DFT results

Task: estimate the r2SCAN result for dilute-limit Cu incorporation in Zr5C4 [C2/m].
Answer: Cu solution energy E_sol 2.07 eV, enthalpy of dissolution per Cu atom at saturation 2.23 eV, Cu solute misfit volume ΔV 9.6 Å3 and enthalpy of solution at saturation relative to that from the pure element 0.16 eV

Q: What does r2SCAN+rVV10 give for CaNi8Zn11Ge4 [Imm2]?
A: The formation energy per atom is -0.22 eV/atom.

Task: estimate the r2SCAN result for the (010) surface of CsCuZrSe2S [Cmcm].
Answer: VBM depth below vacuum 1.74 eV

Task: estimate the r2SCAN result for Ta4Ni12C [Cmmm] (NSP calculation).
Answer: atomic volume 11.8 Å³/atom

Task: estimate the r2SCAN+rVV10 result for Rb4MgO3 [P2_1/c].
Answer: formation energy per atom -1.55 eV/atom

Task: estimate the r2SCAN result for the (100) surface of Cr2SnO6 [P42/mnm].
Answer: work function φ 6.45 eV

Task: estimate the r2SCAN+U result for Cs4Fe5Ge4Si3O24 [P-1].
Answer: formation energy per atom -2.13 eV/atom

Q: What does HSE06 give for chalcopyrite AgGaSe2?
A: The calculated energy gap is 1.44 eV.
Experimentally, AgGaSe2 (I-42d) has a band gap of 1.83 eV (chalcopyrite, 300 K).